Computed values

## gas-phase reaction BMe3(NH2Me) → BMe3 + MeNH2
r2SCAN-D4//PBE0-D3(BJ) results
remark: this method missed its lab check
BDE_298: 73.4 kJ mol⁻¹

## gas-phase reaction Ir(MeCp)(C2H4)2 → Ir(MeCp)(C2H4) + C2H4
CCSD(T)//PBE0-D3(BJ) results
remark: not checked against measurements
BDE_298: 199.1 kJ mol⁻¹

## gas-phase reaction WOF4 → WF4 + O
r2SCAN-D4//PBE0-D3(BJ) results
remark: not checked against measurements
BDE_298: 727.0 kJ mol⁻¹

## gas-phase reaction SnCl2(NMe3) → SnCl2 + NMe3
ωB97M-V//PBE0-D3(BJ) results
remark: not checked against measurements
BDE_298: 111.4 kJ mol⁻¹
Gibbs free energy change of the reaction at 298 K and 1 bar: 63 kJ mol⁻¹
Gibbs free energy change of the reaction at 500 K and 1 bar: 29 kJ mol⁻¹
Gibbs free energy change of the reaction at 700 K and 1 bar: -4 kJ mol⁻¹

## gas-phase reaction NbI4 → NbI3 + I
r2SCAN-D4//PBE0-D3(BJ) results
remark: not checked against measurements
BDE_298: 278.4 kJ mol⁻¹

## gas-phase reaction SiH2(NEt2)2 → SiH(NEt2)2 + H
ωB97M-V//PBE0-D3(BJ) results
BDE_298: 392.5 kJ mol⁻¹
Gibbs free energy change of the reaction at 298 K and 1 bar: 358 kJ mol⁻¹
Gibbs free energy change of the reaction at 500 K and 1 bar: 333 kJ mol⁻¹
Gibbs free energy change of the reaction at 700 K and 1 bar: 308 kJ mol⁻¹

## gas-phase reaction Ni(allyl)(hfac) → Ni(allyl) + hfac, hfac: hexafluoroacetylacetonato
PBE0-D3(BJ) results
remark: not checked against measurements
BDE_298: 469.4 kJ mol⁻¹
entropy of reaction, ΔS_rxn (T = 298 K, P = 1 bar): 222 J/(mol K)

## the gas-phase reaction ZrF(OMe)3 → Zr(OMe)3 + F
ωB97M-V//PBE0-D3(BJ) results
remark: not checked against measurements
BDE_298: 648.1 kJ mol⁻¹
Gibbs free energy change of the reaction at 298 K and 1 bar: 603 kJ mol⁻¹
Gibbs free energy change of the reaction at 500 K and 1 bar: 571 kJ mol⁻¹
Gibbs free energy change of the reaction at 700 K and 1 bar: 539 kJ mol⁻¹

## gas-phase reaction MoCl6 → MoCl5 + Cl
ωB97M-V//PBE0-D3(BJ) results
BDE_298: 90.9 kJ mol⁻¹
Gibbs free energy change of the reaction at 298 K and 1 bar: 45 kJ mol⁻¹
Gibbs free energy change of the reaction at 500 K and 1 bar: 13 kJ mol⁻¹
Gibbs free energy change of the reaction at 700 K and 1 bar: -19 kJ mol⁻¹

## gas-phase reaction MnCl3 → MnCl2 + Cl
PBE0-D3(BJ) results
BDE_298: 172.3 kJ mol⁻¹
entropy of reaction, ΔS_rxn (T = 298 K, P = 1 bar): 107 J/(mol K)

## the gas-phase reaction Cu(acac)(NCMe) → Cu(acac) + MeCN, NCMe: acetonitrile, acac: acetylacetonato
ωB97M-V//PBE0-D3(BJ) results
remark: this method missed its lab check
BDE_298: 103.2 kJ mol⁻¹
Gibbs free energy change of the reaction at 298 K and 1 bar: 68 kJ mol⁻¹
Gibbs free energy change of the reaction at 500 K and 1 bar: 41 kJ mol⁻¹
Gibbs free energy change of the reaction at 700 K and 1 bar: 15 kJ mol⁻¹

## the gas-phase reaction Zr(OMe)3(OtBu) → Zr(OMe)2(OtBu) + OMe
r2SCAN-D4//PBE0-D3(BJ) results
remark: not checked against measurements
BDE_298: 443.1 kJ mol⁻¹

## the gas-phase reaction Sb(OiPr)3 → Sb(OiPr)2 + OiPr
ωB97M-V//PBE0-D3(BJ) results
remark: not checked against measurements
BDE_298: 324.4 kJ mol⁻¹
Gibbs free energy change of the reaction at 298 K and 1 bar: 266 kJ mol⁻¹
Gibbs free energy change of the reaction at 500 K and 1 bar: 224 kJ mol⁻¹
Gibbs free energy change of the reaction at 700 K and 1 bar: 183 kJ mol⁻¹

## the gas-phase reaction Ba(Me-amd)2 → Ba(Me-amd) + Me-amd, Me-amd: N,N'-dimethylacetamidinato
CCSD(T)//PBE0-D3(BJ) results
remark: not checked against measurements; the program warned about an electronic state
BDE_298: 392.0 kJ mol⁻¹

## the gas-phase reaction PdMe2(tmeda) → PdMe2 + tmeda, tmeda: tetramethylethylenediamine
CCSD(T)//PBE0-D3(BJ) results
remark: not checked against measurements
BDE_298: 194.6 kJ mol⁻¹

## gas-phase reaction GaCl2(NC4H8) → GaCl2 + NC4H8, NC4H8: pyrrolidino
ωB97M(2)//PBE0-D3(BJ) results
remark: not checked against measurements
BDE_298: 313.3 kJ mol⁻¹

## gas-phase reaction ZrCl3(NSi2H6) → ZrCl3 + NSi2H6, NSi2H6: disilylamido
ωB97M(2)//PBE0-D3(BJ) results
remark: not checked against measurements
BDE_298: 458.1 kJ mol⁻¹

## the gas-phase reaction AlCl3(thf) → AlCl3 + THF, thf: tetrahydrofuran
ωB97M(2)//PBE0-D3(BJ) results
remark: this method missed its lab check
BDE_298: 154.9 kJ mol⁻¹

## gas-phase reaction SiF2 → SiF + F
r2SCAN-D4//PBE0-D3(BJ) results
BDE_298: 633.5 kJ mol⁻¹

## gas-phase reaction Mo(NtBu)2(NH2)2 → Mo(NtBu)2(NH2) + NH2
CCSD(T)//PBE0-D3(BJ) results
remark: not checked against measurements
BDE_298: 348.9 kJ mol⁻¹

## gas-phase reaction Mg(SiMe3)Cl → MgCl + SiMe3
r2SCAN-D4//PBE0-D3(BJ) results
remark: not checked against measurements
BDE_298: 211.8 kJ mol⁻¹

## the gas-phase reaction SiMe3(OSiH3) → SiMe2(OSiH3) + Me
CCSD(T)//PBE0-D3(BJ) results
BDE_298: 391.6 kJ mol⁻¹

## gas-phase reaction Cu(nacnac)(NCMe) → Cu(nacnac) + MeCN, NCMe: acetonitrile, nacnac: N,N'-dimethyl-2,4-pentanediiminato
CCSD(T)//PBE0-D3(BJ) results
BDE_298: 76.1 kJ mol⁻¹

## gas-phase reaction P(NMe2)3 → P(NMe2)2 + NMe2
ωB97M-V//PBE0-D3(BJ) results
remark: not checked against measurements
BDE_298: 292.7 kJ mol⁻¹
Gibbs free energy change of the reaction at 298 K and 1 bar: 229 kJ mol⁻¹
Gibbs free energy change of the reaction at 500 K and 1 bar: 186 kJ mol⁻¹
Gibbs free energy change of the reaction at 700 K and 1 bar: 144 kJ mol⁻¹

## gas-phase reaction Co(CO)3 → Co(CO)2 + CO
r2SCAN-D4//PBE0-D3(BJ) results
remark: this method missed its lab check
BDE_298: 167.8 kJ mol⁻¹

## gas-phase reaction Ti(SiH3)4 → Ti(SiH3)3 + SiH3
ωB97M-V//PBE0-D3(BJ) results
remark: not checked against measurements; a species has a lower, rearranged form
BDE_298: 151.2 kJ mol⁻¹
Gibbs free energy change of the reaction at 298 K and 1 bar: 104 kJ mol⁻¹
Gibbs free energy change of the reaction at 500 K and 1 bar: 70 kJ mol⁻¹
Gibbs free energy change of the reaction at 700 K and 1 bar: 36 kJ mol⁻¹

## gas-phase reaction YCp3(NHMe2) → YCp3 + HNMe2
r2SCAN-D4//PBE0-D3(BJ) results
remark: not checked against measurements
BDE_298: 73.3 kJ mol⁻¹

## gas-phase reaction ZnFCl → ZnCl + F
ωB97M-V//PBE0-D3(BJ) in PySCF results
BDE_298: 498.2 kJ mol⁻¹

## the gas-phase reaction CF3Cl → CF3 + Cl
ωB97M(2)//PBE0-D3(BJ) results
BDE_298: 362.8 kJ mol⁻¹

## the gas-phase reaction GaH2(OMe) → GaH(OMe) + H
r2SCAN-D4//PBE0-D3(BJ) results
remark: not checked against measurements
BDE_298: 320.6 kJ mol⁻¹

## gas-phase reaction ZrCpCl3 → ZrCl3 + Cp
CCSD(T)//PBE0-D3(BJ) results
remark: not checked against measurements
BDE_298: 421.1 kJ mol⁻¹

## the gas-phase reaction ZrCl4(NH2Me) → ZrCl4 + MeNH2
r2SCAN-D4//PBE0-D3(BJ) results
remark: not checked against measurements
BDE_298: 101.1 kJ mol⁻¹